First-principles data

compound  symmetry  functional  result
rhombohedral BaNi6Ga12  R-3m  DFT-r2SCAN  reflectance (450 nm) 56 %; reflectance (550 nm) 59 %; reflectance (633 nm) 62 %; reflectance (650 nm) 63 %
rhombohedral KU(BO3)2  R-3  r²SCAN+U  mean Bader charge (K) 0.89 e; mean Bader charge (U) 2.98 e; mean Bader charge (B) 2.42 e; mean Bader charge (O) -1.45 e
monoclinic CeYC2Br2  Cm  r²SCAN+rVV10  states at the Fermi level 0.39 per eV per atom
orthorhombic CsPu2F7  Cmmm  DFT-r2SCAN  volume 20 Å³ per atom
tetragonal BaCuF4  I4/mcm  r²SCAN+U  electrons per atom (filled shells, Ba 5p) 5.9; band centre from the valence band top (filled shells, Ba 5p) -9.06 eV; electrons per atom (filled shells, Cu 3d) 9.1; band centre from the valence band top (filled shells, Cu 3d) -2.43 eV; electrons per atom (filled shells, F 2p) 5.8; band centre from the valence band top (filled shells, F 2p) -2.08 eV
tetragonal Sr2Rh7P6  P-421m  DFT-r2SCAN  nearest neighbours (P–P) 2.29 Å; nearest neighbours (Rh–P) 2.30 Å; nearest neighbours (Sr–P) 3.21 Å
orthorhombic Ir2In2B  Immm  DFT-r2SCAN  shear modulus 68.9 GPa; Young's modulus 181 GPa; Poisson ratio 0.32; density 13 g/cm³; hydrostatic bulk modulus 164 GPa; universal anisotropy index 0.56
Zr2AlGe  P21/m  DFT-r2SCAN  interband ε2 (3 eV) 14; interband ε2 (5 eV) 10
rhombohedral Mg2Ir3Ge  R-3m  DFT-r2SCAN  states at Fermi level with spin-orbit coupling 0.88 per eV per atom
monoclinic Na3ZrF7  Cm  DFT-r2SCAN  energy of formation -3.5 eV per atom
rhombohedral LaNiPdAl  R3m  DFT-r2SCAN  colour CIELAB (L*) 81; colour CIELAB (a*) -1; colour CIELAB (b*) 4; colour CIELAB (C*) 4
NaLiGaBr3  P21/m  r²SCAN+rVV10 shifted to the HSE06 gap  refractive index at long wavelengths 1.90; electronic permittivity 3.63; refractive index at 589 nm 1.97; birefringence at long wavelengths 0.034; birefringence at 589 nm 0.040; Abbe number 19
triclinic Sr2Co2O5  P1  r²SCAN+U  electron mass (at 18° from [110]) 0.96 m_e; electron mass (at 17° from [1−10]) 1.1 m_e; electron mass (at 2° from the normal to the ab plane) 18 m_e
tetragonal LaNiSb  I41md  DFT-r2SCAN  resistivity times mean free path along worst axis 81.4 ×10⁻¹⁶ Ω m²
trigonal Ca3Pt9GeB2  P-3m1  DFT-r2SCAN  field gradient Vzz (Ge) -10.7 ×10²¹ V/m²; field gradient's asymmetry (Ge) 0.00; quadrupole coupling size (Ge) 50.6 MHz; highest NQR line (Ge) 8.43 MHz; field gradient Vzz (B) -0.26 ×10²¹ V/m²; field gradient's asymmetry (B) 0.00
rhombohedral Ba2Pd6GaP  R-3m  DFT-r2SCAN  absorption of a small sphere in water (400 to 700 nm) 18 μm²/μm³; absorption of a small sphere in water (700 to 1350 nm) 5.5 μm²/μm³